Within dielectric-dependent r²SCAN hybrid on r²SCAN geometries, V_As at the perfect screw dislocation core in gallium(III) arsenide (F-43m) (Burgers vector 1/2⟨110⟩, line along ⟨110⟩, core structure: glide set, reconstructed with a double period, one defect per 16.0 Å of line) (remark: the same calculation in r2SCAN missed its lab check in Si) is found to have a binding energy to the dislocation (positive if they attract, Fermi level at mid-gap, charge -1 at the core and +1 in the bulk) of 2.18 eV.